transition-state theory with Eckart tunneling on r2SCAN-D4//ωB97X-D3(BJ) predicts that the gas-phase reaction HfCl4 + SiF(OH)(OSiH3)2 → Hf(OSiF(OSiH3)2)Cl3 + HCl (second reactant: a molecular model of a silanol beside a fluoride; surface modeled: silica) (remark: not checked against measurements; another of the model's groups binds in the highest saddle, which may lie too low; overstated, as the saddle lies below the reactants) has a base-10 logarithm of the limiting high-pressure rate constant k∞ in cm³ molecule⁻¹ s⁻¹ at 100 °C of -15.3, a base-10 logarithm of the limiting high-pressure rate constant k∞ in cm³ molecule⁻¹ s⁻¹ at 200 °C of -15.6, a base-10 logarithm of the limiting high-pressure rate constant k∞ in cm³ molecule⁻¹ s⁻¹ at 300 °C of -15.7 and a base-10 logarithm of the limiting high-pressure rate constant k∞ in cm³ molecule⁻¹ s⁻¹ at 400 °C of -15.8.
transition-state theory with Eckart tunneling on PBE0-D3(BJ)//ωB97X-D3(BJ) gives the silyl-transfer reaction WF6 + Si2Cl6 → W(SiCl3)F5 + SiCl3F in the gas phase (remark: not checked against measurements) a base-10 logarithm of the limiting high-pressure rate constant k∞ in cm³ molecule⁻¹ s⁻¹ at 100 °C of -50.6, a base-10 logarithm of the limiting high-pressure rate constant k∞ in cm³ molecule⁻¹ s⁻¹ at 200 °C of -43.2, a base-10 logarithm of the limiting high-pressure rate constant k∞ in cm³ molecule⁻¹ s⁻¹ at 300 °C of -38.3 and a base-10 logarithm of the limiting high-pressure rate constant k∞ in cm³ molecule⁻¹ s⁻¹ at 400 °C of -34.8.